crystal	system	functional	remark	binding energy of the occupied level numbered 1 from the HOMO, degenerate sets counted once [eV]	binding energy of the occupied level numbered 2 from the HOMO, degenerate sets counted once [eV]	binding energy of the occupied level numbered 3 from the HOMO, degenerate sets counted once [eV]	binding energy of the occupied level numbered 4 from the HOMO, degenerate sets counted once [eV]	binding energy of the occupied level numbered 5 from the HOMO, degenerate sets counted once [eV]	binding energy of the occupied level numbered 6 from the HOMO, degenerate sets counted once [eV]
gaseous MoCp2F	name: bis(cyclopentadienyl)fluoromolybdenum	G0W0@ωB97X-D3(BJ)//ωB97X-D3(BJ)	not checked against measurements	6.2	6.2	6.6	9.1	9.1	9.3